[DD-RSH-CAM] AlCuSe4Si (space group I-4): calculated Eg (DD-RSH-CAM) = 2.68 eV
[DD-RSH-CAM] FrO3Sb (space group R-3): calculated Eg (DD-RSH-CAM) = 6.43 eV
[DD-RSH-CAM] Be2TeSe (space group Pna21): calculated Eg (DD-RSH-CAM) = 3.75 eV
[DD-RSH-CAM] AsS3TlZn (space group Cmce): calculated Eg (DD-RSH-CAM) = 2.77 eV
[DD-RSH-CAM] Cu4AuSc5O10 (space group R-3m): calculated Eg (DD-RSH-CAM) = 3.99 eV